Formula & System & Functional & Remark & Result \\
\hline
Zr_Ni in the outermost plane of the ferromagnetic Ni(100) surface & - & rev-vdW-DF2 & - & signed vertical distance of Zr above the clean slab's top atoms 0.41 Å; shift of Zr from its lattice site 0.41 Å; r(Zr–nearest Ni) 2.53 Å; Bader charge on Zr 1.37 e; change in the slab's total magnetization -3.6 Bohr magnetons; maximum host-atom displacement 0.04 Å \\
substitutional Zr at the Si site 3.0 Å below the Co/Si-terminated CoSi(100) surface & - & rev-vdW-DF2 & - & signed vertical distance of Zr above the clean slab's top atoms -2.82 Å; shift of Zr from its lattice site 0.17 Å; r(Zr–nearest Co) 2.46 Å; r(Zr–nearest Si) 2.71 Å; Bader charge on Zr 1.36 e; maximum host-atom displacement 0.38 Å \\
substitutional Zr replacing one N atom at a depth of 4.8 Å beneath the N-terminated ε-TaN(10-11) surface & Zr relaxes off the site & rev-vdW-DF2 & metastable, as a structure with a displaced host atom lies over 1 eV lower & signed vertical distance of Zr above the clean slab's top atoms -4.54 Å; shift of Zr from its lattice site 0.97 Å; r(Zr–nearest N) 2.31 Å; r(Zr–nearest Ta) 2.31 Å; Bader charge on Zr 0.45 e; maximum host-atom displacement 0.75 Å \\
Mo/Si-terminated tetragonal MoSi2(110) surface with one top-plane Si atom replaced by Zr & - & rev-vdW-DF2 & - & signed vertical distance of Zr above the clean slab's top atoms 0.71 Å; shift of Zr from its lattice site 0.71 Å; r(Zr–nearest Si) 2.67 Å; r(Zr–nearest Mo) 2.80 Å; Bader charge on Zr 1.15 e; maximum host-atom displacement 0.10 Å \\